Calculated properties

TaZn2In in P4/mmm by r²SCAN -> average Bader volume of Ta 17.2 Å³, average Bader volume of Zn 15.1 Å³, average Bader volume of In 18.8 Å³
LiPbMnCl6 in P-31c by r²SCAN+U -> Pb 6s partial density of states at the Fermi level per eV per Pb atom 0.052, Pb 6p partial density of states at the Fermi level per eV per Pb atom 0.052, Mn 3d partial density of states at the Fermi level per eV per Mn atom 1.02, Cl 3p partial density of states at the Fermi level per eV per Cl atom 0.38
C14H16B2FeO4 in C2/m by r²SCAN+rVV10 -> energy above hull (E_hull) 244 meV atom⁻¹, cohesive energy 5.04 eV/atom, density ρ 1.70 g/cm3
LiRa2AtO6 in Fm-3m by r²SCAN shifted to the HSE06 gap -> long-wavelength refractive index 2.01, ion-clamped dielectric constant 4.02, 589 nm refractive index 2.09, direct absorption edge (α = 1 μm⁻¹) 2.83 eV, calculated absorption onset energy minus bandgap 0.48 eV, direct absorption edge (α = 10 μm⁻¹) 3.32 eV
C10H16Cl2N4O3 in P-1 by r²SCAN+rVV10 -> calculated smallest direct gap 2.77 eV
BaPtSn in P2_13 by r²SCAN -> bulk elastic modulus 57 GPa
RaMn(PO4)2 in C2/m by r²SCAN+U -> occupation n_3d per Mn atom 4.7, VBM-referenced center of mass of the occupied Mn 3d partial DOS -4.20 eV, occupation n_3p per P atom 1.0, VBM-referenced center of mass of the occupied P 3p partial DOS -4.96 eV, occupation n_2p per O atom 5.0, VBM-referenced center of mass of the occupied O 2p partial DOS -2.78 eV
ordered LaGa0.5Al3.5 in P-4m2 by r²SCAN -> intensity reflection coefficient at 450 nm 64 %, intensity reflection coefficient at 550 nm 59 %, intensity reflection coefficient at 633 nm 61 %, intensity reflection coefficient at 650 nm 61 %
BiScCr2O6 in R3 by r²SCAN+U -> effective hole mass parallel to the ab plane 8.7 m_0, m*_h,∥c 2.5 m_0
Sr2ScPd7P3 in I-4m2 by r²SCAN -> average Bader volume of Sr 16.8 Å³, average Bader volume of Sc 10.2 Å³, average Bader volume of Pd 19.2 Å³, average Bader volume of P 17.9 Å³
Ba8Nb7O24 in P3m1 by r²SCAN -> avg. Bader charge (Ba) 1.60 e, avg. Bader charge (Nb) 2.63 e, avg. Bader charge (O) -1.30 e
Tl3CeNp3S8 in R-3m by r²SCAN+rVV10 -> magnetic moment per atom 0.80 μB/atom
FeAmI6 in C2/m by r²SCAN+U+rVV10 -> calculated total gap width in the non-metallic spin channel 3.19 eV
Ca2MgRh4Ge3 in P-4m2 by r²SCAN -> magnitude of the Mg quadrupole coupling constant 1.29 MHz, highest NQR transition frequency for Mg 0.386 MHz
AcFeTeO6 in P-31c by r²SCAN+U shifted to the HSE06 gap -> refractive index at 589 nm (E ⊥ c) 1.97, c-axis refractive index at 589 nm 1.92
BaCa2LaPd in P4/mmm by r²SCAN -> ε_2 at 0.5 eV excluding the intraband (Drude) term 51, ε_2 at 0.75 eV excluding the intraband (Drude) term 35, ε_2 at 1 eV excluding the intraband (Drude) term 26, ε_2 at 1.25 eV excluding the intraband (Drude) term 20, ε_2 at 1.5 eV excluding the intraband (Drude) term 16, ε_2 at 2 eV excluding the intraband (Drude) term 13